First-principles data

reconstructed, unterminated β-Si3N4(0001) slab, one impact of a neutral 5 eV Cl atom, normal incidence, impact line 1.78 Å from a N atom 0.8 Å below the top and 0.46 Å from a Si atom 1.9 Å below the top, slab at 0 K / DFT-r2SCAN (remark: not checked against measurements; one trajectory, not a mean) / ΔE_lasting = E(relaxed slab with Cl) + E(whatever left it, at rest) − E(untouched slab) − E(free Cl): -3.30 eV
F-terminated Si(100)-(2×1) (one F per dimer atom), one impact of a neutral 25 eV Xe atom, incident along the surface normal, on a trajectory passing 1.31 Å from the Si atom 2.5 Å below the top and 0.63 Å from the Si atom 3.9 Å below the top, substrate at 0 K / DFT-r2SCAN (remark: not checked against measurements; a longer run might end differently; one trajectory, not a mean) / ΔE_lasting = E(relaxed slab with Xe) + E(whatever left it, at rest) − E(untouched slab) − E(free Xe): 10.96 eV
initially bare TiN(100), after adding 8.4 Cl per nm², one impact of a neutral 25 eV Ar atom, 0° incidence, line of flight 1.36 Å from Cl located 2.2 Å above the top and 1.01 Å from N located 0.3 Å under the top, surface temperature 0 K / r2SCAN+rVV10 on r2SCAN geometries (remark: not checked against measurements; one trajectory, not a mean) / permanent energy change of the relaxed substrate and any sputtered or scattered species at rest, referenced to the unbombarded substrate and free projectile: 0.89 eV
substrate-free graphene, one impact of a neutral 50 eV Ar atom, normal incidence, impact parameters 1.10 Å and 1.11 Å to two topmost C atoms, T = 0 K / RPBE on r2SCAN geometries (remark: not checked against measurements; a longer run might end differently; one trajectory, not a mean) / permanent energy change of the relaxed substrate and any sputtered or scattered species at rest, referenced to the unbombarded substrate and free projectile: 7.69 eV
bare W(100) slab, one impact of a neutral 25 eV He atom, at normal incidence, lateral offsets 0.90 Å from W at the top and 1.31 Å from W 1.5 Å down from the top, surface at 0 K / PBEsol on r2SCAN geometries (remark: not checked against measurements; one trajectory, not a mean) / ΔE_lasting = E(relaxed slab with He) + E(whatever left it, at rest) − E(untouched slab) − E(free He): 5.85 eV
clean m-HfO2(-111), one impact of a neutral 25 eV He atom, normal incidence, impact line 0.80 Å from an O atom 1.2 Å below the top and 1.59 Å from a Hf atom 1.2 Å below the top, slab at 0 K / r2SCAN+rVV10 on r2SCAN geometries (remark: not checked against measurements; one trajectory, not a mean) / ΔE_lasting = E(relaxed slab with He) + E(whatever left it, at rest) − E(untouched slab) − E(free He): 1.07 eV
amorphous SiO2 with 2.1 OSiMe3 and 2.1 OH per nm², one impact of a neutral 25 eV Ar atom, incident along the normal, on a line that passes 1.65 Å from H 1.5 Å above the top and 0.92 Å from O 1.2 Å below the top, slab at 0 K / PBEsol on r2SCAN geometries (remark: not checked against measurements; one trajectory, not a mean; a learned potential made the glass) / ΔE_lasting = E(relaxed slab with Ar) + E(whatever left it, at rest) − E(untouched slab) − E(free Ar): 2.91 eV
rearranged amorphous Al2O3 with F, one impact of a neutral 50 eV Ar atom, incident normally, aim point 0.1 Å from the uppermost atom, F, path passing F 1.3 Å above the top at 0.07 Å and Al at the top at 0.98 Å, slab at 0 K / DFT-r2SCAN (remark: not checked against measurements; one trajectory, not a mean; a learned potential made the glass) / permanent energy change of the relaxed substrate and any sputtered or scattered species at rest, referenced to the unbombarded substrate and free projectile: 1.17 eV